| Compound | Space group | Functional | Remark | Energy of mixing from LuScS2Br2 and LuScS2Cl2 in the Pmm2 structure [meV/atom] |
|---|---|---|---|---|
| LuScS2BrCl | Pmm2 | DFT-r2SCAN | doubtful: it includes the strain energy of another functional's geometry | 4.597 |